Relaxed structures from a DFT study of Au on Ga's site in InGaAs2 (P-4m2)

They can include metastable forms and reference structures, such as a clean host or a free molecule. Learned potentials proposed many of the starting structures, and made any amorphous part.

A periodic cell (As108AuGa53In54), relaxed in HSE06:
216
Lattice="12.459 -12.459 0 12.459 12.459 0 0 0 17.7673" pbc="T T T"
In 12.447 -12.441 0.069
In 12.46 -8.323 0.083
In 4.165 0.018 0.069
In 4.152 4.135 0.084
As 8.3 -6.224 1.591
As 12.456 -6.198 1.605
As 16.616 -6.198 1.605
As 4.163 -2.111 1.589
As 8.312 -2.078 1.591
As 12.459 -2.068 1.591
As 16.612 -2.068 1.591
As 20.759 -2.078 1.591
As 8.387 2.079 1.577
As 12.478 2.077 1.587
As 16.593 2.077 1.587
As 20.683 2.079 1.577
As 8.312 6.235 1.591
As 12.458 6.221 1.589
As 16.612 6.221 1.589
As 12.449 10.348 1.589
As 12.338 -10.396 1.708
As 4.273 2.063 1.709
Ga 14.536 10.25 2.932
Ga 10.373 -6.225 2.963
Ga 14.536 -6.109 2.971
Ga 6.238 -2.089 2.959
Ga 10.386 -2.077 2.962
Ga 18.685 -2.077 2.962
Ga 14.535 -2.035 2.959
Au 2.076 2.07 2.956
Ga 6.359 2.076 2.969
Ga 10.427 2.072 2.967
Ga 14.535 2.074 2.963
Ga 18.644 2.072 2.967
Ga 22.711 2.076 2.969
Ga 6.239 6.234 2.963
Ga 10.386 6.222 2.96
Ga 14.535 6.185 2.953
Ga 18.685 6.222 2.96
Ga 10.374 10.37 2.959
As 14.535 -8.196 4.228
As 2.076 -0.127 4.204
As 10.352 -8.302 4.327
As 6.234 -4.162 4.331
As 10.38 -4.149 4.333
As 14.535 -4.071 4.349
As 18.691 -4.149 4.333
As 6.265 -0.009 4.324
As 10.391 -0.003 4.333
As 14.535 0.018 4.339
As 18.68 -0.003 4.333
As 22.806 -0.009 4.324
As 14.535 4.135 4.337
As 6.26 4.157 4.327
As 10.39 4.151 4.332
As 18.681 4.151 4.332
As 14.536 8.229 4.343
As 10.378 8.297 4.331
In 0.016 0.007 5.84
In 4.137 0.007 5.84
In 8.294 -8.295 5.934
In 12.478 -8.29 5.85
In 16.592 -8.29 5.851
In 4.16 -4.16 5.923
In 8.307 -4.152 5.929
In 12.453 -4.143 5.931
In 16.618 -4.143 5.931
In 8.32 -0.008 5.936
In 12.46 0 5.932
In 16.611 0 5.932
In 20.75 -0.008 5.936
In 8.318 4.164 5.934
In 12.459 4.156 5.929
In 16.612 4.156 5.929
In 8.305 8.307 5.929
In 12.452 8.299 5.923
As 12.476 -10.378 7.451
As 8.303 -6.223 7.53
As 12.461 -6.237 7.498
As 16.61 -6.237 7.498
As 4.145 -2.061 7.487
As 8.31 -2.08 7.529
As 12.457 -2.072 7.531
As 16.614 -2.072 7.531
As 20.761 -2.08 7.529
As 4.136 2.081 7.451
As 8.306 2.078 7.516
As 12.457 2.079 7.524
As 16.614 2.079 7.524
As 20.765 2.078 7.516
As 8.309 6.236 7.53
As 12.457 6.23 7.528
As 16.614 6.23 7.528
As 12.467 10.398 7.487
Ga 10.405 -10.384 8.849
Ga 2.076 2.074 8.844
Ga 6.207 2.075 8.849
Ga 6.229 -6.226 8.896
Ga 10.392 -6.236 8.88
Ga 14.535 -6.239 8.868
Ga 2.077 -2.065 8.866
Ga 6.222 -2.066 8.874
Ga 10.385 -2.082 8.899
Ga 14.535 -2.083 8.893
Ga 18.686 -2.082 8.899
Ga 22.849 -2.066 8.874
Ga 10.378 2.075 8.888
Ga 14.535 2.075 8.886
Ga 18.693 2.075 8.888
Ga 6.22 6.223 8.88
Ga 10.383 6.233 8.896
Ga 14.535 6.234 8.89
As 10.399 -8.317 10.239
As 14.535 -8.318 10.234
As 2.076 0.01 10.236
As 6.213 0.01 10.24
As 22.858 0.01 10.24
As 6.213 4.142 10.239
As 14.535 8.32 10.245
As 10.388 -4.163 10.258
As 14.535 -4.167 10.25
As 18.683 -4.163 10.258
As 6.22 -4.143 10.254
As 10.377 0 10.258
As 14.535 -0.002 10.254
As 18.694 0 10.258
As 10.377 4.152 10.257
As 14.535 4.154 10.253
As 18.694 4.152 10.257
As 10.392 8.316 10.254
In 8.323 -8.312 11.837
In 12.469 -8.315 11.844
In 8.306 -4.151 11.845
In 0.01 0.011 11.846
In 4.143 0.011 11.846
In 8.291 0.008 11.838
In 12.458 0.001 11.845
In 16.613 0.001 11.845
In 20.78 0.008 11.838
In 4.143 4.144 11.844
In 8.289 4.147 11.837
In 12.458 4.156 11.844
In 16.613 4.156 11.844
In 8.306 8.308 11.845
In 12.465 -4.166 11.853
In 16.606 -4.166 11.853
In 4.145 -4.135 11.851
In 12.466 8.324 11.851
As 8.319 -6.237 13.436
As 8.297 -2.07 13.434
As 12.46 -2.08 13.434
As 16.611 -2.08 13.434
As 20.774 -2.07 13.434
As 8.292 2.078 13.443
As 12.458 2.079 13.437
As 16.613 2.079 13.437
As 20.779 2.078 13.442
As 8.293 6.221 13.436
As 12.459 6.236 13.432
As 16.612 6.236 13.432
As 12.469 -10.381 13.455
As 12.47 -6.245 13.452
As 16.601 -6.245 13.452
As 4.143 -2.06 13.451
As 4.142 2.078 13.455
As 12.469 10.399 13.451
Ga 10.392 -10.385 14.822
Ga 14.535 -6.254 14.842
Ga 6.234 -6.234 14.792
Ga 10.394 -6.24 14.816
Ga 2.077 -2.056 14.84
Ga 6.225 -2.071 14.81
Ga 10.38 -2.077 14.793
Ga 14.535 -2.083 14.803
Ga 18.691 -2.077 14.793
Ga 2.076 2.07 14.845
Ga 6.22 2.074 14.822
Ga 10.377 2.074 14.798
Ga 14.535 2.074 14.803
Ga 18.694 2.074 14.798
Ga 6.217 6.219 14.816
Ga 10.378 6.225 14.792
Ga 14.535 6.23 14.8
Ga 10.387 10.388 14.81
As 10.398 -8.316 16.204
As 14.536 -8.329 16.24
As 6.236 -4.16 16.159
As 10.379 -4.152 16.164
As 14.535 -4.156 16.177
As 18.692 -4.152 16.164
As 2.077 0.014 16.239
As 6.22 0 16.192
As 10.384 -0.003 16.162
As 14.535 -0.004 16.168
As 18.687 -0.003 16.162
As 22.85 0 16.192
As 6.214 4.143 16.204
As 10.384 4.153 16.161
As 14.535 4.153 16.166
As 18.687 4.153 16.161
As 10.376 8.299 16.159
As 14.535 8.303 16.172
In 8.296 -8.298 17.763
In 8.306 -4.151 17.761
In 12.451 -4.142 17.759
In 16.62 -4.142 17.759
In 8.314 -0.004 17.762
In 12.457 0.001 17.759
In 16.614 0.001 17.76
In 20.757 -0.004 17.761
In 8.316 4.161 17.763
In 12.458 4.151 17.758
In 16.613 4.151 17.758
In 8.306 8.308 17.761
In 12.449 8.29 17.75
In 16.622 8.29 17.75

A periodic cell (As108AuGa53In54, charge -1, net moment 1 μB), relaxed in HSE06:
216
Lattice="12.459 -12.459 0 12.459 12.459 0 0 0 17.7673" pbc="T T T"
In 12.437 -12.43 0.045
In 12.454 -4.157 0.002
In 16.617 -4.157 0.002
In 4.175 0.029 0.045
In 12.445 -8.338 0.059
In 4.167 4.121 0.059
As 8.304 -6.227 1.593
As 12.463 -6.218 1.604
As 16.608 -6.218 1.604
As 4.153 -2.089 1.595
As 8.309 -2.076 1.592
As 12.46 -2.072 1.592
As 16.611 -2.072 1.592
As 20.762 -2.076 1.592
As 8.376 2.079 1.582
As 12.477 2.078 1.587
As 16.593 2.078 1.587
As 20.694 2.079 1.582
As 8.308 6.232 1.593
As 12.459 6.226 1.591
As 16.612 6.226 1.591
As 12.458 10.37 1.595
As 12.362 -10.395 1.656
As 4.25 2.064 1.656
Ga 6.313 2.074 2.938
Ga 22.757 2.074 2.937
Ga 10.383 -6.236 2.962
Ga 14.535 -6.158 2.995
Ga 6.229 -2.079 2.96
Ga 10.385 -2.079 2.961
Ga 18.686 -2.079 2.961
Ga 14.535 -2.044 2.963
Au 2.076 2.077 2.953
Ga 10.42 2.073 2.962
Ga 14.535 2.075 2.963
Ga 18.651 2.073 2.962
Ga 6.229 6.223 2.962
Ga 10.384 6.224 2.961
Ga 14.535 6.194 2.959
Ga 18.686 6.224 2.961
Ga 14.535 10.301 2.97
Ga 10.383 10.38 2.96
As 10.371 -8.312 4.325
As 14.535 -8.219 4.279
As 6.231 -4.158 4.33
As 10.382 -4.154 4.331
As 18.689 -4.154 4.331
As 14.535 -4.087 4.342
As 2.076 -0.095 4.262
As 6.247 0 4.322
As 10.388 -0.002 4.332
As 14.535 0.016 4.337
As 18.683 -0.002 4.332
As 22.824 0 4.322
As 6.241 4.147 4.325
As 14.535 4.136 4.336
As 10.387 4.151 4.332
As 18.684 4.151 4.332
As 14.535 8.242 4.338
As 10.38 8.301 4.33
In 8.309 -8.298 5.923
In 12.49 -8.279 5.874
In 16.581 -8.279 5.874
In 4.155 -4.153 5.925
In 8.307 -4.152 5.925
In 12.457 -4.149 5.929
In 16.614 -4.149 5.929
In 0.025 -0.006 5.866
In 4.128 -0.006 5.866
In 8.306 -0.004 5.925
In 12.458 0 5.929
In 16.613 0 5.929
In 20.765 -0.004 5.925
In 8.303 4.161 5.923
In 12.458 4.157 5.927
In 16.613 4.157 5.927
In 8.305 8.307 5.925
In 12.457 8.306 5.925
As 12.47 -10.377 7.465
As 8.304 -6.226 7.525
As 12.453 -6.229 7.517
As 16.618 -6.229 7.517
As 4.155 -2.067 7.507
As 8.308 -2.077 7.525
As 12.458 -2.073 7.526
As 16.613 -2.073 7.526
As 20.762 -2.077 7.525
As 4.142 2.082 7.465
As 8.304 2.079 7.514
As 12.457 2.079 7.521
As 16.614 2.079 7.521
As 20.767 2.079 7.514
As 8.307 6.233 7.525
As 12.458 6.231 7.524
As 16.613 6.231 7.524
As 12.457 10.392 7.507
Ga 2.076 2.074 8.848
Ga 10.404 -10.384 8.855
Ga 6.23 -6.23 8.89
Ga 10.387 -6.229 8.887
Ga 14.535 -6.233 8.875
Ga 18.684 -6.229 8.887
Ga 2.076 -2.073 8.872
Ga 6.225 -2.076 8.882
Ga 10.383 -2.08 8.892
Ga 14.535 -2.082 8.89
Ga 18.688 -2.08 8.892
Ga 6.207 2.075 8.855
Ga 10.377 2.075 8.884
Ga 14.535 2.075 8.885
Ga 18.694 2.075 8.884
Ga 10.382 6.229 8.89
Ga 14.535 6.231 8.888
Ga 10.387 10.383 8.882
As 10.392 -8.314 10.243
As 14.535 -8.315 10.239
As 2.076 0.006 10.24
As 6.219 0.006 10.243
As 22.852 0.006 10.243
As 6.219 4.145 10.243
As 14.535 8.312 10.249
As 6.225 -4.151 10.256
As 10.385 -4.156 10.26
As 14.535 -4.16 10.254
As 18.686 -4.156 10.26
As 10.379 0 10.254
As 14.535 -0.001 10.253
As 18.692 0 10.254
As 10.379 4.151 10.254
As 14.535 4.152 10.253
As 18.692 4.151 10.254
As 10.387 8.308 10.256
In 8.317 -8.309 11.839
In 12.466 -8.312 11.844
In 8.306 -4.151 11.845
In 4.148 -4.139 11.85
In 0.007 0.009 11.845
In 4.146 0.009 11.845
In 8.296 0.006 11.839
In 12.458 0 11.845
In 16.613 0 11.845
In 20.775 0.006 11.839
In 4.145 4.147 11.844
In 8.295 4.15 11.839
In 12.457 4.156 11.845
In 16.613 4.156 11.845
In 8.306 8.308 11.845
In 12.464 8.32 11.85
In 12.464 -4.163 11.852
In 16.607 -4.163 11.852
As 8.309 -6.232 13.434
As 12.467 -6.239 13.449
As 16.604 -6.239 13.449
As 4.147 -2.065 13.447
As 8.305 -2.073 13.432
As 12.461 -2.079 13.437
As 16.61 -2.079 13.437
As 20.765 -2.073 13.432
As 8.301 2.078 13.438
As 12.459 2.078 13.437
As 16.612 2.078 13.437
As 20.77 2.078 13.438
As 8.302 6.227 13.434
As 12.46 6.236 13.435
As 16.61 6.236 13.435
As 12.465 10.394 13.447
As 12.466 -10.381 13.452
As 4.146 2.078 13.452
Ga 10.384 -10.386 14.815
Ga 14.535 -6.256 14.837
Ga 6.231 -6.232 14.798
Ga 10.384 -6.238 14.807
Ga 2.076 -2.056 14.834
Ga 6.232 -2.075 14.803
Ga 10.382 -2.08 14.799
Ga 14.535 -2.086 14.807
Ga 18.689 -2.08 14.799
Ga 22.838 -2.075 14.803
Ga 2.076 2.072 14.841
Ga 6.227 2.073 14.815
Ga 10.38 2.073 14.801
Ga 14.535 2.073 14.805
Ga 18.691 2.073 14.801
Ga 6.228 6.221 14.807
Ga 10.381 6.227 14.798
Ga 14.535 6.233 14.805
As 10.389 -8.307 16.182
As 14.535 -8.323 16.228
As 6.232 -4.157 16.165
As 10.382 -4.154 16.167
As 14.535 -4.159 16.179
As 18.689 -4.154 16.167
As 2.076 0.009 16.225
As 6.229 -0.008 16.173
As 10.384 -0.004 16.165
As 14.535 -0.004 16.17
As 18.686 -0.004 16.165
As 22.842 -0.008 16.173
As 6.223 4.152 16.182
As 10.384 4.152 16.164
As 14.535 4.153 16.169
As 18.686 4.152 16.164
As 10.379 8.302 16.165
As 14.535 8.306 16.176
In 8.302 -8.302 17.762
In 4.159 -4.152 17.764
In 8.306 -4.152 17.764
In 8.309 0 17.761
In 12.457 -0.001 17.763
In 16.614 -0.001 17.763
In 20.762 0 17.761
In 8.31 4.157 17.762
In 12.457 4.155 17.762
In 16.613 4.155 17.762
In 8.306 8.307 17.764
In 12.452 8.307 17.764
